Computed values

Formula & Symmetry & Functional & Result \\
\hline
cubic Sr$_{3}$CaO$_{4}$(210) & Pm-3m, #221 & r2SCAN & γ$_{surf}$ 0.98 J m⁻² \\
orthorhombic HgGa$_{4}$As$_{4}$Se(110) & Imm2, #44 & r2SCAN+rVV10 & γ$_{surf}$ 0.89 J m⁻² \\
monoclinic K$_{2}$NdP$_{5}$O$_{15}$ & Cc, #9 & r2SCAN & volumetric mass density 3.16 g/cm³; formation energy with respect to competing phases 5 meV/atom \\
monoclinic In$_{5}$Sn$_{2}$Bi$_{5}$ & C2/m, #12 & r2SCAN+rVV10 & E$_{f}$ 0.09 eV per atom \\